## Cr1 O6 Ta1 Ti1 (P4$_{2}$nm, #102)
r2SCAN+U results
calculated lowest direct bandgap: 2.37 eV

## Cl24 Li6 Na1 Pb8 (100) (C2, #5)
r2SCAN results
valence band maximum below the vacuum level: 7.21 eV

## O2 Rb2 Sn1 (P2$_{1}$2$_{1}$2$_{1}$, #19)
the study of doping limits (r2SCAN, against HSE06's band edges) results
lowest Fermi level attainable by p-type doping, referenced to the VBM: 0.06 eV
n-type Fermi-level pinning position below the conduction band edge: 0.48 eV

## NiAs-type AlAs (21-30) (P6$_{3}$/mmc, #194)
r2SCAN results
E$_{vac}$ − E$_{F}$: 5.38 eV